compound, space group, system, theory, remark, result
GeO2/Ge(110), -, O atom (bonded to 2 Ge at 1.74 to 1.77 Å with an angle of 132°; 3.3 Å from the defect's centre; 0.6 Å into the amorphous GeO2 from the interface) at a Ge dangling bond (backed by three Ge) (charge 0; spin moment 1 μB; 0.9 Å into the Ge from the interface) in a stack, PBEsol ΔSCF on HSE06 geometries, atoms' shifts narrowly missed their lab check; one small model of the interface; the mean of any spin-split line, O 1s chemical shift relative to the same atom in the absence of the defect -0.06 eV
reaction Hf(MeCp)* → Hf(cyclo[C(CH2)CHCHCHCH])* + H* on Hf/N-terminated HfN(100), -, -, RPBE//rev-vdW-DF2, this method puts whole depositions too far uphill, "surface reaction energy ΔE, each adsorbate in its own cell -0.13 eV"
HfO2/SiO2 bilayer on (001)-oriented Si0.5Ge0.5 epitaxially strained to the Si lattice, -, "Si atom (bonded to 2 O at 1.64 to 1.66 Å, 1 Si at 2.31 Å and 1 Ge at 2.33 Å; bonded to the added O; 0.8 Å into the Si0.5Ge0.5 from the Si0.5Ge0.5/SiO2 interface at the channel's upper face) at a Si dangling bond (backed by one Ge, one O and one Si) with added OH (charge 0; 0.2 Å into the amorphous SiO2 from the Si0.5Ge0.5/SiO2 interface at the channel's upper face) in a stack", PBEsol ΔSCF on HSE06 geometries, atoms' shifts narrowly missed their lab check; one small model of the interface; the alloy is an ordered stand-in; the frozen core made Si's shifts 12% too large in test molecules, "Si 2p chemical shift relative to the same atom in the absence of the defect 0.46 eV; Si 2p chemical shift due to initial-state effects, relative to the same atom in the defect-free system 0.35 eV; Si 2p ΔBE, final-state part (with defect minus without, same atom) 0.11 eV"
isolated Mg adatom at the A step of stepped Zn(0001) (square microfacet), -, -, transition-state theory on RPBE with r²SCAN+rVV10's prefactor, "the same calculation in r2SCAN+rVV10 missed its lab check on barriers; only a scale, as the barrier is under 3 kT", hop-over (roll-over) step-descent rate per path at 25 °C 4.4e+11 s⁻¹; hop-over (roll-over) step-descent rate per path at 100 °C 5.6e+11 s⁻¹; hop-over (roll-over) step-descent rate per path at 250 °C 7.3e+11 s⁻¹; hop-over (roll-over) step-descent rate per path at 400 °C 8.5e+11 s⁻¹
zircon-type ZrSiO4, -, cobalt interstitial (Co(i)), DD-RSH-CAM, a lower state may be missing; less sure for a partly filled d or f shell; this method missed its lab check, ε(+3/+2) − Ev 1.44 eV; Ec − ε(+3/+2) 6.56 eV; ε(+2/+1) − Ev 5.23 eV; Ec − ε(+2/+1) 2.77 eV; ε(+1/-2) − Ev 7.23 eV; Ec − ε(+1/-2) 0.76 eV
non-crystalline SnO2, -, one H2 molecule, rev-vdW-DF2 on r²SCAN+rVV10 geometries, "not checked against measurements; a learned potential made the glass; for the intact gas, which may also react with the glass; in some cells a lower path may be missing", "median percolation barrier for permeation through 5 glass cells, each measured from the free gas 2.04 eV; median diffusion activation energy ED (5 cells, maximum along the most favourable pathway through the glass, measured from the most stable site) 1.61 eV"
intermediate of the gas-phase ligand exchange PtF6 + SiH3N(CH3)2 → Pt(N(CH3)2)F5 + SiH3F, -, "triplet, whose only reacting bonds are the old Pt-F and the new Si-F", ωB97X-D3(BJ), -, Pt–F separation for the bond that undergoes scission in the reaction 2.09 angstrom; Pt-F Mayer bond order (bond broken by the reaction) 0.27; Si–N separation for the bond that undergoes scission in the reaction 6.00 angstrom; Si-N Mayer bond order (bond broken by the reaction) 0.00; separation of the platinum and nitrogen atoms between which the reaction forms a bond 3.26 angstrom; MBO of the Pt–N bond that forms in the reaction 0.00
indium gallium zinc oxide (InGaZnO4), P2/m, "tungsten at the indium position (WIn), Ga and Zn ordered in rows, charge +2, spin 1/2, on the In site with 6 O at a mean 2.19 Å, about Ci symmetry, nucleus: In with 6 O at 2.13 to 2.30 Å, 3.34 Å from the atom with the most spin, mean of 2 alike", DD-PBE0 on HSE06 geometries, sensitive to the k-mesh, quadrupolar coupling constant CQ of ¹¹⁵In 156 MHz; net spin within the atom's Voronoi cell 0.001 electrons
additional S atom in a-Ta2N, -, "averaged over cells, excluding ZPE", PBEsol on rescaled r²SCAN geometries, not checked against measurements; an unconverged hop may be higher; for H in metallic glasses such barriers are mostly above the measured ones; a learned potential made the glass, energy barrier to permeation per permeating atom measured from gas-phase S2 (S = 1) 0.69 eV
"hydroxylated α-Al2O3(0001), with 15.3 bridging OH per nm², then modified (OH replaced by Cl: 15.3 per nm²)", -, "recoil ejection of Al2Cl5 from the surface, simulated at 0 K in a 1.37 nm² cell, one trajectory: Al2Cl5 (2 Al-Cl bonds to the surface, Al 1.71 Å below the highest atom) kicked as a whole along the outward normal with 3.395 eV, the departing fragment being the kicked atoms plus any ligands held on them, less any that have broken away", r²SCAN molecular dynamics, -, magnetization inside the outgoing fragment's atomic spheres at 764.02 fs 0.00 μ_B
α-cristobalite SiO2(101) with 4.9 single silanols per nm², -, "reaction O-Fe(C5H5)* + O3 → O-Fe(C5H5O3)* (oxidant's insertion; following O-H* + FeCp2 → O-Fe(C5H5)* + CpH; the grafted Fe is bonded to one O and one OH of the surface), 1.63 nm² cell", transition-state theory on HSE06-D3(BJ)//r²SCAN+rVV10, not checked against measurements; a barrierless path may exist; one determinant describes ozone poorly, "base-10 logarithm of the per-site rate (s⁻¹, per free site) of barrier crossing from the gas at 1 Torr and 100 °C 2.9; base-10 logarithm of the per-site rate (s⁻¹, per free site) of barrier crossing from the gas at 1 Torr and 200 °C 2.4; base-10 logarithm of the per-site rate (s⁻¹, per free site) of barrier crossing from the gas at 1 Torr and 300 °C 2.1; base-10 logarithm of the per-site rate (s⁻¹, per free site) of barrier crossing from the gas at 1 Torr and 400 °C 1.9; lg(k/s⁻¹), intermediate → TS, at 100 °C 7.9; lg(k/s⁻¹), intermediate → TS, at 200 °C 8.8"
monoclinic hafnium(IV) oxide, P21/c, "silicon–copper complex (Si(Hf)–Cu(i)), charge state 0, C1 symmetry", HSE06 at r²SCAN's lattice, -, mean Si–O distance (defect Si to 3 O neighbours) 1.647 angstrom
amorphous oxide of In and Ga in the atomic ratio 1:1, -, "O atom (bonded to 2 In and 1 Ga; 3.92 Å from the defect) at interstitial H (charge +1; as a hydroxyl; nearest metals In at 2.5 Å, Ga at 2.7 Å, In at 2.7 Å, In at 2.8 Å and Ga at 2.9 Å)", r2SCAN, "not checked against measurements; a learned potential made the glass; without the cell's charged background, about 0.2 eV higher per unit of positive charge; with the core hole its sign may differ", "initial-state O 1s core-level shift (CLS) from the mean O binding energy in the defect-free film -0.50 eV; initial-state contribution to the O 1s binding energy shift, referenced to the same atom with no defect present 0.06 eV"
CH2CCHN on the θ-CuAl2(101) surface terminated by Al and Cu, -, -, r²SCAN+rVV10//rev-vdW-DF2, the same calculation in rev-vdW-DF2 missed its lab check; the surface itself rearranges, E_f [CH4(g)/NH3(g)/H2(g) reference] 4.07 eV
HfSiO4, I41/amd, "Ag migration by the interstitial mechanism, path: the lowest for long-range travel along one line, charge 0", PBEsol, a rival form or path lies close; the supercell may bias an open shell's anisotropy; not checked against measurements, "lowest eigenvalue of the saddle-point elastic dipole tensor relative to the orientation-averaged ground state (positive for lattice expansion) -3.7 eV; intermediate principal value of the saddle-point elastic dipole tensor relative to the orientation-averaged ground state (positive = expansive) 0.3 eV; max. principal value of the migration dipole tensor, transition state minus orientational average of the ground state (> 0 for expansion) 2.0 eV"
layered hexagonal (held flat) AlN with Zr on 6.25% of the cation sites and compensating vacancies on 2.08% of the cation sites, -, "clamped to the wurtzite phase's (0001) plane at 0% biaxial strain, one quasi-random Al44Zr3N48 cell", r2SCAN, not checked against measurements, lattice parameter a 3.153 angstrom; c-axis length 4.456 angstrom